{"formula": "Ta2RuPt", "sg": "Cmmm", "xc": "PBEsol", "density of states within about 0.2 eV of the Fermi level [states/eV per atom]": 0.563}
{"formula": "tetragonal LaVO4", "sg": "I41/amd", "case": "+1.5% biaxial strain in the (001) plane", "xc": "HSE06+BSE", "remark": "doubtful", "binding energy of the lowest direct exciton [eV]": 1.137, "energy of the lowest bright exciton [eV]": 4.064, "refractive index at 589 nm with excitons": 2.088}
{"formula": "Mg4Ga2N", "sg": "I41/amd", "xc": "r2SCAN", "density of states within about 0.4 eV of the Fermi level [states/eV per atom]": 0.140}
{"formula": "fergusonite LuTaO4", "sg": "C2/c", "case": "+1% equibiaxial strain in (001)", "xc": "SOGGA11", "remark": "doubtful", "mean electron effective mass [electron masses]": 1.53}
{"formula": "Mg3La3IrPd2", "sg": "P-62m", "xc": "PET-OMat-S (machine-learned potential)", "formation energy [eV per atom]": -0.64}
{"formula": "YCuF6", "sg": "R-3m", "xc": "PBEsol+SOC", "remark": "doubtful: the gap is so narrow that the bands may be inverted", "hole mass (harmonic mean over directions) [m_e]": 1.434}
{"formula": "Sr2ZrSnO6", "sg": "C2/m", "xc": "r2SCAN", "mean distance from the Sn site to its 6 nearest neighbours [Å]": 2.059}
{"formula": "LiAgPb2S3", "sg": "Cm", "case": "same cell size and shape as NaLiPb2S3", "xc": "HSE12s+SOC", "mean electron effective mass [electron masses]": 0.37}
{"formula": "CuAl2O4 spinel", "xc": "HSE06", "remark": "doubtful: the run may have ended in a false, metastable or unconverged electronic or spin state", "largest spin moment on one atom [μB]": 0.652}
{"formula": "LaBiS", "sg": "P4/nmm", "case": "-1.6% biaxial strain in the (001) plane", "xc": "PET-OMat-S (machine-learned potential)", "energy relative to the unstrained cell [meV/atom]": 8.283, "mean in-plane stress, positive in tension [GPa]": -3.021}
{"formula": "Rb2SiH6", "sg": "Fm-3m", "case": "-3% biaxial strain in the (111) plane", "xc": "PBEsol", "mean electron effective mass [electron masses]": 0.43}
{"formula": "HfMgTi2Bi2", "sg": "I4mm", "xc": "SevenNet-0 (machine-learned potential)", "shear modulus (Hill average) [GPa]": 14.11, "Young's modulus (Hill average) [GPa]": 39.38, "elastic constant C11 [GPa]": 73.53, "elastic constant C12 [GPa]": 47.67, "elastic constant C13 [GPa]": 57.75, "elastic constant C33 [GPa]": 114.5}
{"formula": "Y3ScPt4Ag4", "sg": "Cm", "case": "+2.4% uniaxial strain along [100]", "xc": "r2SCAN", "longest distance from Y to its first shell of neighbours [Å]": 3.274, "mean transverse strain [%]": -0.983}
{"formula": "Co2Ni3Pt3Al4", "sg": "Pm", "case": "at p = 15 GPa", "xc": "PBEsol", "net magnetic moment [μB per atom]": 0.11}
{"formula": "Ag2SnTiTe4", "sg": "Fmm2", "xc": "HSE06", "remark": "doubtful: it includes the strain energy of another functional's geometry", "formation energy [eV per atom]": -0.32}
{"formula": "Sc4ZrLi5", "sg": "P4/mmm", "xc": "PBEsol", "formation energy [eV per atom]": 0.27}
{"formula": "PtCoSn", "sg": "C2/m", "xc": "PBEsol", "remark": "without LO-TO splitting", "highest zone-center phonon frequency [cm⁻¹]": 222}
{"formula": "Ba3Nb2HfO9", "sg": "P-3m1", "xc": "HSE06", "calculated band gap [eV]": 0.00}
{"formula": "GeS", "sg": "Amm2", "xc": "r2SCAN+rVV10", "reflectance at 589 nm [%]": 42.20, "refractive index at 589 nm": 4.413, "extinction coefficient at 589 nm": 1.113, "refractive index at 193 nm": 1.669, "extinction coefficient at 193 nm": 2.267, "experimental value": "GeS (Pnma): refractive index = 3.5 (single crystal, 298 K, zero-frequency limit, electronic part only)"}
{"formula": "TiVPtS6", "sg": "Cm", "case": "(010) plane strained biaxially by -3%, remaining dimensions unchanged", "xc": "PBEsol+DMFT", "largest lasting moment of a d shell in the paramagnet [μB]": 0.865, "largest instantaneous moment of a d shell [μB]": 1.908, "mass enhancement of the quasiparticles": 1.772}
{"formula": "Ag", "case": "+0.75% equibiaxial strain in (111)", "xc": "r2SCAN", "density of states within about 0.2 eV of the Fermi level [states/eV per atom]": 0.259, "mean Fermi velocity [10⁵ m/s]": 14.69}
{"formula": "Sc2IrNi2Pt", "sg": "C2/m", "xc": "HSE12s", "calculated band gap [eV]": 0.00}
{"formula": "CuZrF6", "sg": "P-31c", "xc": "SevenNet-l3i5 (machine-learned potential)", "formation energy [eV per atom]": -2.87}
{"formula": "Li3BrI2", "sg": "Imm2", "xc": "PBEsol", "elastic Debye temperature [K]": 135.9}